r2SCAN+rVV10 run on Cs3PCl7 in P4/mbm finished: ΔEf = -1.64 eV atom⁻¹